[HSE06] CdHg2ZnTe4 (I-4), +1.6% biaxial strain in the (001) plane, other dimensions held: mean distance to the nearest neighbour = 2.765 Å, shortest distance from Cd to its first shell of neighbours = 2.864 Å, longest distance from Cd to its first shell of neighbours = 2.864 Å
[r²SCAN] Ba2MgCdAs4 (I-4m2), on the lattice of Ba2MgZnAs4: mean distance to the nearest neighbour = 2.910 Å, mean distance from the Cd site to its 8 nearest neighbours = 2.815 Å
[HSE06+D3] O1-NiO₂, +1.12% shear strain between [11-20] and [1-100]: mean distance to the nearest neighbour = 1.843 Å, shortest distance from Ni to its first shell of neighbours = 1.843 Å, longest distance from Ni to its first shell of neighbours = 1.850 Å
[HSE06] baddeleyite-type TiO₂, +3% uniaxial strain along [010], other dimensions held: mean distance to the nearest neighbour = 1.900 Å, shortest distance from O to its first shell of neighbours = 1.869 Å, longest distance from O to its first shell of neighbours = 2.350 Å
[r²SCAN] B₅AlP₅As (#156), +3% uniaxial strain along [11-20], other dimensions held: mean distance to the nearest neighbour = 2.018 Å, shortest distance from Al to its first shell of neighbours = 2.223 Å, longest distance from Al to its first shell of neighbours = 2.381 Å
[r²SCAN] Pb₄CdZn₂STe₆ (#8), on the lattice of Zn2CdHg4STe6: mean distance to the nearest neighbour = 2.761 Å, mean distance from the Pb site to its 4 nearest neighbours = 3.085 Å
[r²SCAN] Ba3Nb2SnO9 (P-3m1), +2% biaxial strain in the (10-10) plane, other dimensions held: mean distance to the nearest neighbour = 2.246 Å, shortest distance from Sn to its first shell of neighbours = 2.088 Å, longest distance from Sn to its first shell of neighbours = 2.107 Å
[GGA-PBEsol] rutile SnO₂ (#136), on the lattice of ZrO2: mean distance to the nearest neighbour = 2.093 Å, mean distance from the Sn site to its 6 nearest neighbours = 2.098 Å
[r²SCAN] Pb3CdSe4 (P4/mmm), -4.5% uniaxial strain along [110], other dimensions held: mean distance to the nearest neighbour = 2.883 Å, shortest distance from Cd to its first shell of neighbours = 2.832 Å, longest distance from Cd to its first shell of neighbours = 3.051 Å
[r²SCAN] BaGe₃O₄ (#190), +2.4% biaxial strain in the (10-10) plane, other dimensions held: mean distance to the nearest neighbour = 2.032 Å, shortest distance from Ba to its first shell of neighbours = 2.773 Å, longest distance from Ba to its first shell of neighbours = 2.920 Å
[r²SCAN+rVV10] PoSe₂ (#166), +3% uniaxial strain along [1-100], other dimensions held: mean distance to the nearest neighbour = 2.895 Å, shortest distance from Se to its first shell of neighbours = 2.895 Å, longest distance from Se to its first shell of neighbours = 2.909 Å
[GGA-PBEsol] Bi₅CN₄ (#87) (remark: doubtful): mean distance to the nearest neighbour = 2.289 Å, lattice constant a = 8.266 Å, lattice constant c = 4.927 Å, mean distance from the Bi site to its 6 nearest neighbours = 2.578 Å